tetragonal NaAlSi (P4/nmm), Zn substituting for Si, 1 in 8; GGA-PBEsol; electronic density of states near the Fermi level (within about 0.4 eV) 0.238 states/eV per atom
orthorhombic Ti$_2$PtPd (Cmmm), Au substituting for Pd, 1 in 8; r2SCAN+SOC; electronic density of states near the Fermi level (within about 0.4 eV) 1.055 states/eV per atom
orthorhombic Y$_4$Co$_3$Ga (Pmm2); GGA-PBEsol; electronic density of states near the Fermi level (within about 0.4 eV) 1.026 states/eV per atom; spin polarisation of the electronic states near the Fermi level -15.23 %; largest local magnetic moment (spin contribution) 0.715 μB
Y2IrAuC (P4/mmm); HISS; electronic density of states near the Fermi level (within about 0.4 eV) 0.255 states/eV per atom; Hill-averaged shear modulus G$_H$ 68.81 GPa; Young's modulus (Voigt–Reuss–Hill average) 176.2 GPa; elastic tensor component C$_{11}$ 224.5 GPa; elastic tensor component C$_{12}$ 44.97 GPa; elastic tensor component C$_{13}$ 62.75 GPa
La3CrAl3Ge2 (P31m); AM05; electronic density of states near the Fermi level (within about 0.4 eV) 0.439 states/eV per atom; spin polarisation of the electronic states near the Fermi level -7.80 %; largest local magnetic moment (spin contribution) 2.741 μB
rhombohedral V$_2$AlN (R-3m), neutral Al vacancy, 28-atom cell; r2SCAN meta-GGA; electronic density of states near the Fermi level (within about 0.4 eV) 0.887 states/eV per atom
orthorhombic LaRhIn$_2$ (Cmcm), Ru substituting for Rh, 1 in 8; HSEsol; electronic density of states near the Fermi level (within about 0.4 eV) 0.341 states/eV per atom
tetragonal BaRh$_4$Si$_4$ (I4/m), As substituting for Si, 1 in 12; HSE06 hybrid DFT; electronic density of states near the Fermi level (within about 0.4 eV) 0.252 states/eV per atom
tetragonal CrMnRh$_6$ (P4/mmm); r2SCAN meta-GGA; electronic density of states near the Fermi level (within about 0.4 eV) 1.099 states/eV per atom; spin polarisation of the electronic states near the Fermi level 29.14 %; largest local magnetic moment (spin contribution) 3.746 μB
FeAl (Pm-3m), Cr substituting for Al, 1 in 16; r2SCAN+SOC (remark: doubtful); electronic density of states near the Fermi level (within about 0.4 eV) 0.946 states/eV per atom; total spin moment m$_s$ of the cell 9.727 μB; largest local magnetic moment (spin contribution) 1.397 μB; magnitude of the largest atomic orbital magnetic moment 0.051 μB
cubic PtAg$_3$ (Pm-3m), Al substituting for Pt, 1 in 8; GGA-PBEsol; electronic density of states near the Fermi level (within about 0.4 eV) 0.275 states/eV per atom
monoclinic Fe$_5$Ni$_6$Ga (C2/m); HSE06 hybrid DFT; electronic density of states near the Fermi level (within about 0.4 eV) 0.276 states/eV per atom; spin polarisation of the electronic states near the Fermi level -26.43 %; largest local magnetic moment (spin contribution) 3.317 μB
monoclinic TiSnTaS$_6$ (Cm), neutral interstitial Sn, 27-atom cell; r2SCAN meta-GGA; electronic density of states near the Fermi level (within about 0.4 eV) 0.404 states/eV per atom
AuSe6Br2 (P-1); rVV10 (remark: doubtful: the average over energy may be far from the value at the Fermi level itself, and can even change the other way); electronic density of states near the Fermi level (within about 0.4 eV) 0.333 states/eV per atom
tetragonal Hf$_5$Te$_4$ (I4/m), Y substituting for Hf (12-fold site), 20% Y; r2SCAN meta-GGA; electronic density of states near the Fermi level (within about 0.4 eV) 0.678 states/eV per atom
tetragonal BaPtN (P4$_2$/mmc), Au substituting for Pt, 1 in 8; WC; electronic density of states near the Fermi level (within about 0.4 eV) 0.343 states/eV per atom
NbMo5Pt2 (P-4m2), Zn substituting for Pt, 1 in 8; rev-vdW-DF2; electronic density of states near the Fermi level (within about 0.4 eV) 0.984 states/eV per atom
TaIr4Al5 (P4/mmm), Nb substituting for Ta, 1 in 4; r2SCAN meta-GGA; electronic density of states near the Fermi level (within about 0.4 eV) 0.248 states/eV per atom
weberite-type Ag$_2$Te$_2$O$_7$; TM; electronic density of states near the Fermi level (within about 0.4 eV) 0.321 states/eV per atom
RhAgF6 (R-3), Li substituting for Ag, 1 in 4; GGA-PBEsol; electronic density of states near the Fermi level (within about 0.4 eV) 0.622 states/eV per atom; spin polarisation of the electronic states near the Fermi level -56.99 %; total spin moment m$_s$ of the cell 7.992 μB; largest local magnetic moment (spin contribution) 0.865 μB
tetragonal Ir$_3$Ni (P4/mmm); r2SCAN+SOC; electronic density of states near the Fermi level (within about 0.4 eV) 1.052 states/eV per atom
tetragonal ScPd$_7$As$_2$ (I4/mmm); GGA-PBEsol; electronic density of states near the Fermi level (within about 0.4 eV) 0.380 states/eV per atom
monoclinic ZrV$_6$Sn$_4$ (C2/m); HSE03; electronic density of states near the Fermi level (within about 0.4 eV) 0.396 states/eV per atom
tetragonal Pd$_9$Al$_2$Bi (P4/mmm), neutral Pd vacancy (site 1 of 4), 48-atom cell; HSE06 hybrid DFT; electronic density of states near the Fermi level (within about 0.4 eV) 0.402 states/eV per atom
tetragonal Nb$_3$Si$_2$ (P4/mbm); DFT-LDA; electronic density of states near the Fermi level (within about 0.4 eV) 0.592 states/eV per atom
orthorhombic Hf$_2$TiCu$_4$Si$_4$ (Immm); DFT-LDA; electronic density of states near the Fermi level (within about 0.4 eV) 0.443 states/eV per atom
tetragonal Mg$_9$InSn$_2$ (P4/mmm), neutral interstitial Sn, 24-atom cell; r2SCAN meta-GGA (remark: doubtful); electronic density of states near the Fermi level (within about 0.4 eV) 0.347 states/eV per atom
Mg4Au2In (R-3m); HSE06 hybrid DFT; electronic density of states near the Fermi level (within about 0.4 eV) 0.286 states/eV per atom
tetragonal Rh$_5$Ge$_7$ (I4mm), neutral Ge-on-Rh antisite defect (5-fold site), 36-atom cell; r2SCAN meta-GGA; electronic density of states near the Fermi level (within about 0.4 eV) 0.339 states/eV per atom
rhombohedral Ba$_4$TiRu$_3$O$_{12}$ (R-3m); GGA-PBEsol; electronic density of states near the Fermi level (within about 0.4 eV) 0.448 states/eV per atom; spin polarisation of the electronic states near the Fermi level -14.61 %; largest local magnetic moment (spin contribution) 0.660 μB
monoclinic MoWPt$_4$Ni$_3$ (Cm); GGA-PBEsol; electronic density of states near the Fermi level (within about 0.4 eV) 0.639 states/eV per atom; enthalpy of mixing ΔH$_{mix}$ from the C2/m end members W$_2$Pt$_4$Ni$_3$ and Mo$_2$Pt$_4$Ni$_3$ -0.308 meV per atom
orthorhombic LaRh$_2$Zn$_5$ (Immm), Ag substituting for Zn (9-fold site), 1 in 20; HSE06 hybrid DFT; electronic density of states near the Fermi level (within about 0.4 eV) 0.365 states/eV per atom